gaseous [Zn(SH)2]2
functional: PBE0-D3(BJ)
shortest Zn–S bond distance between the central atom and a ligand: 2.166 Å
maximum Zn-S distance between the central atom and its ligands: 2.351 Å
IAO net atomic charge on the central zinc atom: 1.25 e
Bader partial charge on the Zn centre: 0.91 e
spacing between the two central atoms: 2.992 Å